{"formula": "zinc- and hafnium-codoped wurtzite AlN, with 4.17% and 4.17% of cation sites occupied, respectively", "case": "fully relaxed, single Al44Zn2Hf2N48 SQS, single domain", "xc": "LDA", "remark": "not checked against measurements", "elastic constant C11 [GPa]": 374, "elastic constant C12 [GPa]": 146, "elastic constant C13 [GPa]": 119, "elastic constant C33 [GPa]": 340, "elastic constant C44 [GPa]": 108}
{"formula": "clean molybdenum (110) surface", "case": "reaction [C5H4N]* + Mo(NtBu)2(NMe2)2 → NMe2* + [C5H4N]Mo(NtBu)2(NMe2)* (Mo(NtBu)2(NMe2)2 = bis(tert-butylimido)bis(dimethylamido)molybdenum) at a full inhibitor layer of pyridine (bound by pyridine → C5H4N* + ½ H2; 4.6 per nm²), 1.54 nm² surface unit cell", "xc": "r2SCAN+rVV10", "remark": "not checked against measurements; from a constrained structure, not a true saddle", "transition-state energy (relative to the separated reactants) [eV]": 4.33, "activation barrier (from the adsorbed state) [eV]": 5.11}
{"formula": "BF_ads → B_ads + F_ads on the (211) surface of rhodium", "xc": "RPBE//rev-vdW-DF2", "activation barrier from the adsorbed reactant [eV]": 1.67}
{"formula": "Si at the Σ5 (310)[001] symmetric tilt grain boundary in fcc Cu", "case": "one solute atom per 0.81 nm²", "xc": "GGA-PBEsol", "remark": "only its sign in r2SCAN was checked against measurements", "Rice-Wang change in the work of separation per solute atom (negative if embrittling) (solute left where the cleavage finds it) [eV]": 0.04}
{"formula": "the reaction Ti(N(CH3)2)2Cl2* → Ti(CH3NCH2)(N(CH3)2)Cl2* + H* on Si-terminated C54-TiSi2(111)", "xc": "rev-vdW-DF2", "remark": "the barrier may be too low, as DFT didn't follow the whole path", "C-H distance in the transition state (breaking bond) [Å]": 1.52, "magnitude of the transition state's imaginary frequency (rigid slab) [cm-1]": 1012, "net Bader charge on the adsorbate in the transition state [e]": -1.31, "zero-point correction to the forward barrier [eV]": -0.18}
{"formula": "zinc blende indium(III) antimonide", "sg": "F-43m, No. 216", "case": "Ru_In center", "xc": "r2SCAN+rVV10", "Bader charge of the Ru atom (defect charge +1) [e]": -0.22, "Bader charge of the Ru atom (defect charge 0) [e]": -0.24}
{"formula": "substitutional chlorine impurity (Cl_O) in amorphous InGaZnO4 prepared by melt quenching at 3 K/ps", "xc": "HSE06", "remark": "a learned potential made the glass; not checked against measurements; some of its traps are shallow in r2SCAN, and may ionise in a larger cell", "standard deviation over sites of the transition level (+1/-1) [eV]": 0.11}
{"formula": "reaction Ni(CH3NC(CH3)NCH2)(Me-amd)* → Ni(Me-amd)* + CH3NC(CH3)NCH2* on Al/Ni-terminated NiAl(110)", "case": "Me-amd: N,N'-dimethylacetamidinate", "xc": "optB88-vdW//rev-vdW-DF2", "remark": "this method puts whole depositions too far uphill", "reaction energy (each species adsorbed separately) [eV]": -0.14}
{"formula": "PF2 adsorption on Ni-terminated δ-Ni2Si(100), axes ordered b < a < c", "xc": "rev-vdW-DF2", "shortest bond from adsorbate P to surface Ni [Å]": 2.18, "shortest bond from adsorbate P to surface Si [Å]": 2.77, "longest F-P bond length within the adsorbate [Å]": 1.61}
{"formula": "single Ru adatom at an A step (with a square microfacet), with Zn in every third site of its edge, of Ru(0001)", "xc": "transition-state theory on PBEsol", "remark": "the same calculation in r2SCAN+rVV10 missed its lab check on barriers; the adatom is metastable, as it's lower once it enters or rearranges the surface; the added element's arrangement is assumed", "rate per path of descending the step by a hop (25 °C) [s⁻¹]": 2.2e-06, "rate per path of descending the step by a hop (100 °C) [s⁻¹]": 0.0092, "rate per path of descending the step by a hop (250 °C) [s⁻¹]": 130, "rate per path of descending the step by a hop (400 °C) [s⁻¹]": 25000}
{"formula": "GaCl3 adsorbed on bare TiN(100)", "case": "coverage 0.86 per nm², reacted: split into GaCl (on Ti) and 2 × Cl (on Ti), 2 Ga-Cl bonds opened", "xc": "r2SCAN+rVV10", "remark": "this method missed its lab check; counts from the monomer, though the vapour can be largely dimers; other products may be lower", "reactive adsorption energy from the gas (negative if exothermic) [eV]": -3.41}
{"formula": "first transition state of Si-O bond breaking in the aqueous etching of SiO2 by HF (modeled with the Si(OH)3-OSiF3 cluster)", "case": "3 further explicit waters, etchant at 1 mol/L, associative path; at this point: Si-F forms and 2 H transfers", "xc": "B3LYP-D4/C-PCM", "Si-O distance (bond to the leaving group) [Å]": 1.677, "magnitude of the imaginary frequency [cm-1]": 170, "Si-F distance (forming bond) [Å]": 2.290, "angle between the forming bond and the bond to the leaving group [degrees]": 179}
{"formula": "amorphous Al2O3 with 7.2 OH per nm²", "case": "reaction O-H* + MoO2Br2 → O-MoO2Br* + HBr, 1.11 nm² cell", "xc": "ωB97M-V//r2SCAN+rVV10", "remark": "r2SCAN+rVV10 missed its lab check on barriers; one patch of a glass that a learned potential made; other bonds change too; the slab has a lower form", "transition-state energy (relative to the separated reactants) [eV]": -0.92}
{"formula": "Al(CH3)ClF(a) → Al(CH3)F(a) + Cl(a) on the Al-terminated (110) face of Al3Ta", "xc": "r2SCAN+rVV10//rev-vdW-DF2", "remark": "this method puts whole depositions too far uphill", "reaction energy (each species adsorbed separately) [eV]": 0.57}
{"formula": "AlMe2(OiPr) adsorbed on Si0.5Ge0.5(100)-(2×1), with one Cl on each dimer atom", "case": "not dissociated, surface concentration 0.82E14 cm-2", "xc": "r2SCAN+rVV10", "remark": "one random arrangement of the alloy; at best metastable, as a reacted form is lower in r2SCAN+rVV10", "shortest bond from adsorbate Al to surface Cl [Å]": 2.89}
{"formula": "amorphous Al2O3 film on amorphous InGaZn4O7", "case": "N on O's site with added H (charge 0; 1.7 Å into the amorphous InGaZn4O7 from the interface; nearest its centre are H at 0.5 Å, N at 0.5 Å and Zn at 2.0 Å) in a stack", "xc": "PBEsol on HSE06 geometries", "remark": "atoms' shifts narrowly missed their lab check; one small model of the interface; a lower structure may be missing", "initial-state Al 2p binding-energy shift caused by the defect (one atom 3.0 Å from the defect's centre) [eV]": 0.05, "initial-state O 1s binding-energy shift caused by the defect (one atom 3.0 Å from the defect's centre) [eV]": 0.05, "initial-state O 1s binding-energy shift caused by the defect (one atom 3.1 Å from the defect's centre) [eV]": 0.02, "initial-state O 1s binding-energy shift caused by the defect (mean over 3 atoms 3.3 Å from the defect's centre) [eV]": -0.07, "initial-state Zn 2p binding-energy shift caused by the defect (one atom 3.4 Å from the defect's centre) [eV]": 0.03, "initial-state O 1s binding-energy shift caused by the defect (one atom 3.4 Å from the defect's centre) [eV]": 0.08}
{"formula": "SiH2Cl2 adsorbed at a hydroxylated wurtzite ZnO(0001) surface bearing 5.6 OH in bridging sites per nm²", "case": "coverage 0.92 per nm², reacted: split into SiH2Cl (on O) and Cl (on Zn), 1 Si-Cl bond opened", "xc": "RPBE-D3//r2SCAN+rVV10", "remark": "not checked against measurements; the slab has an unscreened polarization field; other products may be lower", "reactive adsorption energy from the gas (negative if exothermic) [eV]": -3.05}
{"formula": "substitutional N on an O site with added H near the amorphous HfO2/amorphous InGaZn4O7 interface", "case": "2.7 Å from interface 1 on the amorphous InGaZn4O7 side", "xc": "r²SCAN", "remark": "one site in one model; the passivant doesn't stay bonded at the defect; not checked against measurements", "binding energy (positive if bound) relative to a free H atom (charge +1 before and after) [eV]": 3.84}
{"formula": "indium zinc oxide (amorphous, 2 In per 1 Zn)", "case": "O atom (bonded to 2 In and 2 Zn; 3.54 Å from the defect) at interstitial H (charge -1; as a hydroxyl; nearest metals In at 2.6 Å, Zn at 2.7 Å, In at 2.7 Å, In at 2.7 Å and Zn at 2.8 Å)", "xc": "r²SCAN", "remark": "such values missed their lab check; a learned potential made the glass; it may ionize in a larger cell; metals trap two of the electrons, and in HSE06 such forms are almost never as stable as charge +1; the sign means little, as η is near 1", "quadrupole coupling C_Q of ¹⁷O [MHz]": 2.78, "field-gradient asymmetry η": 0.98}
{"formula": "In2O3 in the amorphous state", "case": "In atom (bonded to 5 O; 3.58 Å from the defect) at an O vacancy holding two H (charge +2; as one H on metal and a hydroxyl; the missing O was bonded to 4 In; nearest metals In at 2.1 Å, In at 2.5 Å, In at 2.8 Å, In at 2.9 Å and In at 3.5 Å)", "xc": "r²SCAN", "remark": "not checked against measurements; a learned potential made the glass; without the cell's charged background, about 0.2 eV higher per unit of positive charge; with the core hole its sign may differ", "initial-state In 1s binding-energy shift (relative to its element's mean in the defect-free film) [eV]": 0.16, "initial-state In 1s binding-energy shift (relative to the same atom without the defect) [eV]": 0.01}
{"formula": "amorphous HfO2 with 6.7 OH/nm²", "case": "reaction O-H* + MoO2Cl2 → O-MoO2Cl* + HCl (first ligand exchange), surface cell area 1.19 nm²", "xc": "transition-state theory on ωB97M-V//r2SCAN+rVV10", "remark": "r2SCAN+rVV10 missed its lab check on barriers; one patch of a glass that a learned potential made; the products lie above the transition state; the saddle may be that of another motion", "log10 of the rate constant of crossing the barrier in s⁻¹ (from the adsorbed state, 100 °C)": 2.2, "log10 of the rate constant of crossing the barrier in s⁻¹ (from the adsorbed state, 200 °C)": 5.0, "log10 of the rate constant of crossing the barrier in s⁻¹ (from the adsorbed state, 300 °C)": 6.8, "log10 of the rate constant of crossing the barrier in s⁻¹ (from the adsorbed state, 400 °C)": 8.0}
{"formula": "ligand-exchange channel leading from Si(CH3)3(N(CH3)2) + AlCl3 to SiCl(CH3)2(N(CH3)2) + Al(CH3)Cl2 in the gas phase", "xc": "transition-state theory with Eckart tunneling on r2SCAN-D4//ωB97X-D3(BJ)", "remark": "not checked against measurements; the pair may be trapped as a complex", "log10 of the rate constant in cm³ molecule⁻¹ s⁻¹ (100 °C, high-pressure limit)": -23.6, "log10 of the rate constant in cm³ molecule⁻¹ s⁻¹ (200 °C, high-pressure limit)": -21.9, "log10 of the rate constant in cm³ molecule⁻¹ s⁻¹ (300 °C, high-pressure limit)": -20.8, "log10 of the rate constant in cm³ molecule⁻¹ s⁻¹ (400 °C, high-pressure limit)": -19.9}
{"formula": "amorphous SiO2 with 4.1 OH/nm²", "case": "reaction O-H* + Ru(EtCp)2 → O-Ru(EtCp)* + EtCpH (Ru(EtCp)2 = bis(ethylcyclopentadienyl)ruthenium) at a full inhibitor layer of bis(dimethylamino)dimethylsilane (bound by SiMe2(NMe2)2 + H* → SiC4H12N* + C2H7N; 2.1 per nm²), 1.45 nm² supercell, gas pressure 10 Pa", "xc": "transition-state theory on rev-vdW-DF2//r2SCAN+rVV10", "remark": "not checked against measurements; one patch of a glass that a learned potential made; the slab has a lower form; with estimated vibrations", "log10 of the net rate per site in s⁻¹, ignoring competing reactions (150 °C)": -32.9, "log10 of the net rate per site in s⁻¹, ignoring competing reactions (250 °C)": -27.3, "log10 of the net rate per site in s⁻¹, ignoring competing reactions (350 °C)": -23.4}
{"formula": "anatase cell of 8 TiO2 units in which phosphorus replaces 1 of the titanium atoms and nitrogen replaces 1 of the oxygen atoms", "case": "lowest-energy configuration in the search, zero-stress geometry, symmetry P1, a ≤ b along the parent anatase axes, single-domain crystal at constant strain, 0 K", "xc": "LDA", "remark": "the same calculation in r2SCAN+rVV10 missed its lab check; the cell is polar, so this may be a frozen ferroelectric's response", "lowest principal static permittivity": 20.8, "middle principal static permittivity": 41.0, "highest principal static permittivity": 50.7}
{"formula": "indium gallium oxide (amorphous, 3 In per 1 Ga)", "case": "O atom (bonded to 3 In and 1 Ga; 3.63 Å from the defect) at interstitial H (charge +1; as a hydroxyl; nearest metals In at 2.7 Å, In at 2.8 Å, In at 2.8 Å, In at 3.0 Å and In at 3.0 Å)", "xc": "r²SCAN", "remark": "not checked against measurements; a learned potential made the glass; includes a lasting rearrangement of the glass; without the cell's charged background, about 0.2 eV higher per unit of positive charge; with the core hole its sign may differ", "initial-state O 1s binding-energy shift (relative to its element's mean in the defect-free film) [eV]": 0.15, "initial-state O 1s binding-energy shift (relative to the same atom without the defect) [eV]": 0.28}
{"formula": "W(110) with 5.3 Cl/nm² on the terrace", "case": "etch step *WOCl3 + *Cl → WOCl4(g) (the W is an adatom, and takes Cl from the terrace), surface unit cell of 1.13 nm²", "xc": "transition-state theory on rev-vdW-DF2//r2SCAN+rVV10", "remark": "not checked against measurements; the products lie above the transition state", "log10 of the rate constant of crossing the barrier in s⁻¹ (25 °C)": 0.8, "log10 of the rate constant of crossing the barrier in s⁻¹ (250 °C)": 5.9, "log10 of the rate constant of crossing the barrier in s⁻¹ (600 °C)": 8.6}
{"formula": "(2×1)-reconstructed Si(100) carrying one H on every dimer atom", "case": "etch step (*Si)2(*SiH)SiH + F2(g) → (*Si)2(*SiH)SiF + HF(g) (F2 replacing H), surface unit cell of 1.18 nm²", "xc": "RPBE//r2SCAN+rVV10", "remark": "not checked against measurements", "reaction energy (from the separated reactants to the separated products) [eV]": -6.25, "reaction energy (from the separated reactants to the adsorbed products, before desorption) [eV]": -6.32, "desorption energy of the gaseous product [eV]": 0.07}
{"formula": "Si on C's site near the interface of SiO2 on 4H-SiC(11-20)", "case": "0.3 Å into the 4H-SiC from interface 2, at a site bonded to 1 O + 3 Si", "xc": "HSE06", "remark": "one site in one model", "net spin moment (charge state 0) [μB]": 0.00, "length of the Si atom's shortest bond, to O (charge state 0) [Å]": 1.662, "intrinsic atomic orbital (IAO) charge of the Si atom (charge state 0) [e]": 0.40}
{"formula": "the reaction AlH(CH3)2Cl* + Cu* → AlH(CH3)Cl* + Cu(CH3)* on Al-terminated θ-CuAl2(001)", "xc": "harmonic transition-state theory on rev-vdW-DF2", "remark": "this method missed its lab check on barriers; an adsorbate has partly split; the surface itself rearranges; further bonds break past the saddle", "log10 of the forward rate constant in s⁻¹ (200 °C, per site at unit coverages)": 3.1, "log10 of the forward rate constant in s⁻¹ (300 °C, per site at unit coverages)": 4.6, "log10 of the forward rate constant in s⁻¹ (400 °C, per site at unit coverages)": 5.6}
{"formula": "cubic rhodium aluminide (RhAl)", "sg": "Pm-3m, No. 221", "case": "fluorine trapped by the aluminum vacancy, F coordination: 8 Rh + 6 Al", "xc": "RPBE on rescaled r2SCAN geometries", "remark": "not checked against measurements", "binding energy of interstitial F to the vacancy (positive if they attract, without zero-point energy) [eV]": 1.50, "binding energy of interstitial F to the vacancy (positive if they attract, with zero-point energy from r2SCAN) [eV]": 1.54}
{"formula": "non-crystalline In–Ga–Zn oxide with [In]:[Ga]:[Zn] = 1:3:2", "case": "O atom (bonded to 2 Ga and 1 Zn at 1.82 to 2.05 Å), melt-quench model no. 1, without defects", "xc": "r2SCAN with semicore states", "remark": "such values missed their lab check; a learned potential made the glass", "quadrupole coupling C_Q of ¹⁷O [MHz]": 5.24}
{"formula": "non-crystalline In–Ga–Zn oxide with [In]:[Ga]:[Zn] = 10:1:1", "case": "O atom (neighbours Zn at 1.94 Å (which has 4 O), Ga at 1.99 Å (5 O), In at 2.19 Å (6 O), In at 2.37 Å (6 O); 1.52 Å from the defect) at an O vacancy (charge +2; the missing O was bonded to 3 In and 1 Zn; nearest metals Zn at 2.1 Å, In at 2.2 Å, In at 2.3 Å, In at 2.3 Å and Ga at 3.4 Å)", "xc": "HSE06 on r2SCAN geometries", "remark": "such values missed their lab check; a learned potential made the glass", "quadrupole coupling C_Q of ¹⁷O [MHz]": -2.10, "field-gradient asymmetry η": 0.84}